Calculated properties

[WC] ZrCs2Br5Cl in Cm, #8 (remark: doubtful: it includes the strain energy of another functional's geometry): energy of mixing from Cs2ZrCl6 and Cs2ZrBr6 in the P-3m1 structure = 1.512 meV/atom